Calculated properties

| Compound | Case | Functional | Remark | Initial-state contribution to the O 1s binding energy shift from the average over O atoms in the defect-free film [eV] | O 1s binding energy shift in the initial-state approximation, relative to the same atom without the defect [eV] |
|---|---|---|---|---|---|
| amorphous InGaZnO4 cooled from the melt at 3 K/ps | O atom (bonded to 2 In and 1 Ga; 2.57 Å from the defect) at an O vacancy holding one H (charge -1; as H on metal; the missing O was bonded to 1 In and 2 Ga; nearest metals Ga at 1.6 Å, In at 1.6 Å, Ga at 2.2 Å, In at 3.1 Å and Ga at 3.6 Å) | r2SCAN | not checked against measurements; a learned potential made the glass; metals trap two of the electrons, and in HSE06 such forms are almost never as stable as charge +1; without the cell's charged background, about 0.2 eV higher per unit of positive charge; with the core hole its sign may differ | -0.30 | -0.12 |
| amorphous In-Ga-Zn-O (In:Ga:Zn = 2:1:1) | O atom (bonded to 1 In and 3 Zn; 2.99 Å from the defect) at an O vacancy holding one H (charge -1; as H on metal; the missing O was bonded to 1 In, 1 Ga and 1 Zn; nearest metals Zn at 1.9 Å, In at 2.2 Å, Ga at 2.4 Å, Ga at 3.0 Å and Ga at 3.4 Å) | r2SCAN | not checked against measurements; a learned potential made the glass; metals trap two of the electrons, and in HSE06 such forms are almost never as stable as charge +1; includes a lasting rearrangement of the glass; without the cell's charged background, about 0.2 eV higher per unit of positive charge; with the core hole its sign may differ | -0.24 | -0.27 |
| amorphous In-Ga-Zn-O (In:Ga:Zn = 4:1:1) | O atom (bonded to 3 In and 1 Zn; 3.44 Å from the defect) at interstitial H (charge -1; as a hydroxyl; nearest metals In at 2.5 Å, Zn at 2.6 Å, In at 2.7 Å, In at 2.7 Å and In at 3.0 Å) | r2SCAN | not checked against measurements; a learned potential made the glass; it may ionize in a larger cell; metals trap two of the electrons, and in HSE06 such forms are almost never as stable as charge +1; without the cell's charged background, about 0.2 eV higher per unit of positive charge; with the core hole its sign may differ | -0.19 | -0.12 |
| amorphous In-Ga-Zn oxide (In:Ga:Zn = 3:1:2) | O atom (neighbours Ga at 1.87 Å (which has 4 O), In at 2.15 Å (5 O), In at 2.17 Å (5 O); 2.83 Å from the defect) at an O vacancy holding one H (charge +1; as H on metal; the missing O was bonded to 1 In, 1 Ga and 2 Zn; nearest metals Zn at 2.0 Å, Zn at 2.0 Å, In at 2.5 Å, Ga at 2.9 Å and Ga at 3.2 Å) | r2SCAN | not checked against measurements; a learned potential made the glass; without the cell's charged background, about 0.2 eV higher per unit of positive charge; with the core hole its sign may differ | 0.27 | 0.43 |